First-principles data

Q: What does r2SCAN+rVV10 give for a 6-atom Mg cluster on Si(100)-(2×1):H with one H on each dimer atom (energetically preferred 3D or upright adsorption geometry)?
A: The shortest intracluster Mg–Mg distance is 3.00 Å, the shortest adsorbate–H(surface) distance is 2.79 Å, the Q_Bader of the cluster is 1.47 e, the μ_spin(cluster), Hirshfeld is 0.0 μ_B and the adhesion energy of the cluster to the support, without cluster relaxation energy (positive = attractive) is 1.35 eV.